Formula & Symmetry & Functional & Remark & Result \\
\hline
Bi$_2$Cd & Pnnm, #58 & r2SCAN+rVV10 & - & Fermi-level density of states g(E$_F$) in the presence of SOC 0.54 per eV per atom \\
CsSbCl4 & C2/m & r2SCAN+rVV10 & - & occupied Cl 3p band center relative to the valence band maximum -1.95 eV \\
SnAg$_3$ & Imm2, #44 & r²SCAN & - & C44 26.6 GPa; C55 22.4 GPa; C66 27.4 GPa \\
Ir$_4$Sc$_5$Si$_{10}$ & P4/mbm, #127 & r²SCAN & - & Sc 3d contribution to N(E$_F$) in states per eV per Sc atom 0.57; Ir 5d contribution to N(E$_F$) in states per eV per Ir atom 0.29; Si 3p contribution to N(E$_F$) in states per eV per Si atom 0.22 \\
Dy3CuSiSe7 & P63 & r²SCAN & - & Si–Se nearest-neighbor distance 2.25 angstrom; Cu–Se nearest-neighbor distance 2.34 angstrom; Dy–Se nearest-neighbor distance 2.86 angstrom \\
Tutton salt K$_2$Cu(SO$_4$)$_2$·6H$_2$O & - & HSE & - & calculated E$_g$ 4.52 eV \\
TaTi$_2$Si$_2$ & P4/mbm, #127 & r²SCAN & - & (ρλ)_max (worst transport axis) 23.2 ×10⁻¹⁶ Ω m² \\
AlGa$_3$Zn$_3$ & R-3, #148 & r²SCAN & - & V$_{zz}$(Zn) -1.06 ×10²¹ V/m²; electric field gradient asymmetry η at the zinc nucleus 0.79; unsigned quadrupole coupling constant (QCC) of Zn 3.14 MHz; Zn NQR frequency ν$_{NQR}$ (highest line) 0.859 MHz; V$_{zz}$(Ga) 1.06 ×10²¹ V/m²; electric field gradient asymmetry η at the gallium nucleus 0.84 \\
ordered Ba$_{0.75}$Sr$_{0.25}$TiO$_3$ & I4mm, #107 & r2SCAN shifted to the HSE06 gap & - & n$_∞$ 2.23; ε$_∞$ 4.96; index of refraction at 589 nm 2.31; Δn (long-wavelength limit) 0.044; refractive-index anisotropy at 589 nm 0.064; Abbe value 20 \\
TcRb$_3$Cl$_7$ & Cm, #8 & r2SCAN+rVV10 shifted to the HSE06 gap & - & n$_∞$ 1.78; ε$_∞$ 3.17; index of refraction at 589 nm 1.84; Δn (long-wavelength limit) 0.020; refractive-index anisotropy at 589 nm 0.029; Abbe value 15 \\
Ga$_3$PdNb$_2$ & P6$_3$/mmc, #194 & r²SCAN & metallic, and in good metals electrons carry most of the heat & Pugh's ratio B/G 1.94; compressional wave velocity 5.72 km/s; sound velocity v$_T$ (shear mode) 3.16 km/s; mean acoustic wave velocity 3.52 km/s; characteristic Debye temperature Θ 421 K; lower limit of lattice thermal conductivity 1.1 W/(m·K) \\
ScAu$_2$NiO$_6$ & C2/c, #15 & r2SCAN+U & - & C11 227 GPa; C12 79.3 GPa; C13 111 GPa; C22 308 GPa; C23 58.9 GPa; C33 164 GPa \\